Simulation summary

GaN/Ga0.9Be0.1O1.05N0.26 interface / r²SCAN (remark: a learned potential made the glass) / insulator density 4.863 g/cm³ / insulator's optical permittivity 3.739
4H-SiC/Ta0.7B0.3O2.2 interface / r²SCAN (remark: a learned potential made the glass) / insulator density 5.853 g/cm³ / insulator's optical permittivity 3.497
GaN/Sm0.9Nb0.1O1.16N0.29 interface / r²SCAN (remark: a learned potential made the glass) / insulator density 6.760 g/cm³ / insulator's optical permittivity 4.467
4H-SiC/Zr0.6Lu0.4O1.54N0.17 interface / r²SCAN (remark: a learned potential made the glass) / insulator density 6.797 g/cm³ / insulator's optical permittivity 4.383
amorphous Ho0.7Si0.3O1.65 on 4H-SiC / r²SCAN (remark: a learned potential made the glass) / insulator density 6.822 g/cm³ / insulator's optical permittivity 3.325
GaN/Zr0.7Al0.3O1.59N0.18 interface / r²SCAN (remark: a learned potential made the glass) / insulator density 4.695 g/cm³ / insulator's optical permittivity 4.314
GaN/Y0.6Zn0.4O1.3 interface / r²SCAN (remark: a learned potential made the glass) / insulator density 5.097 g/cm³ / insulator's optical permittivity 3.816
InAlAs2/Si0.7Y0.3O1.85 interface / r²SCAN (remark: a learned potential made the glass; this method failed its lab check) / insulator density 3.134 g/cm³ / insulator's optical permittivity 2.604